We ran HISS on C on the Si site near the interface of SiO2 on Si3N4 (1.8 Å from interface 2 in a-SiO2, coordinated by 1 N and 3 O) (remark: one site in one model; a metastable level in HSE06; includes a wider rearrangement of the stack; its depth differs with its charge; the same calculation in HSE06 missed its lab check) and found that its (-1/-2) charge transition level above the a-Si3N4 VBM is 3.52 eV.